Compound & Symmetry & Case & Method & Remark & Result \\
\hline
LaPdPb & P31m, No. 157 & Sn substitutional on Pb (Sn$_\text{Pb}$), 1 out of 9 & vdW-DF2 & doubtful: it includes the strain energy of another functional's geometry & substitution energy -0.35 eV \\
NaMn$_{3}$O$_{6}$ & C2/m, No. 12 & (010) slab, slab thickness = 8.4 Å & r²SCAN+rVV10 & - & largest spin moment on one atom 3.286 μB \\
ScZr$_{4}$Ru$_{5}$ & P4/mmm, No. 123 & - & GGA-PBEsol & - & formation energy -0.64 eV per atom \\
SrAu$_{2}$SnS$_{4}$ & I222, No. 23 & (010) slab, slab thickness = 7.6 Å & r²SCAN & - & surface energy 0.36 J/m² \\